Q: What does DFT (r2SCAN) give for sodium on the cadmium sublattice at the Cd-core 30° Shockley partial dislocation in CdTe (cadmium(II) telluride) in F-43m, no. 216 (Burgers vector 1/6⟨112⟩, line along ⟨110⟩, glide plane (111), core structure: glide set, unreconstructed, one defect per 18.5 Å of line)?
A: The nearest-neighbor distance of Na in bulk, q = -1 is 2.95 angstrom and the Löwdin atomic charge on Na in the bulk (q = -1) is 0.60 e.

Task: estimate the DFT (r2SCAN) result for Na_i at the 30° Si-core Shockley partial in SiC (carborundum) in F-43m, no. 216 (Burgers vector 1/6⟨112⟩, line along ⟨110⟩, glide plane (111), core structure: glide set, with its core atoms paired along the line, one defect per 12.3 Å of line).
Answer: nearest-neighbor distance of Na in bulk, q = +1 1.99 angstrom and Löwdin atomic charge on Na in the bulk (q = +1) 0.80 e